Computed values

- As1 O6 Sb1 Sr1 in #149: optPBE-vdW formation energy -1.98 eV/atom
- As2 B1 In2 N1 in #156: N12 formation energy 0.14 eV/atom
- Pt7 Te1 in #225: PET-MAD-S 1.6 (machine-learned potential) formation energy 0.03 eV/atom
- Al1 Zn3 in #166: vdW-DF-cx formation energy 0.03 eV/atom
- Cu1 Hf1 Ta1 in #123: HSE06 formation energy 0.05 eV/atom
- Hf1 O4 Pt1 in #109: HSE06 formation energy -2.00 eV/atom
- HgHBr in P1: r2SCAN+D3(BJ) (remark: doubtful) formation energy -0.37 eV/atom
- Cs2K2BeSb2 in R-3m: PBEsol formation energy -0.33 eV/atom